formula, space group, method, theoretical band gap [eV]
NbMoAl, Imma, DFT-LDA, 0.00